{"formula": "CrNiCo4Al2", "sg": "R-3m", "xc": "DFT (r2SCAN)", "remark": "doubtful: it includes the strain energy of another functional's geometry", "formation energy per atom [eV/atom]": -0.21}
{"formula": "cubic Mo4GaTe4Se4", "sg": "F-43m", "xc": "DFT (LDA)", "electronic DOS in a window of about ±0.4 eV centered on the Fermi energy [states/eV per atom]": 0.629}
{"formula": "trigonal Li7Au2", "sg": "P-31m", "xc": "DFT (r2SCAN)", "mean atomic volume [A^3/atom]": 16.9}
{"formula": "La2Pd2Au3", "sg": "C2/m", "case": "+0.75% biaxial strain in the (010) plane", "xc": "PET-OMAD-S (machine-learned potential)", "mean atomic volume [A^3/atom]": 21.2}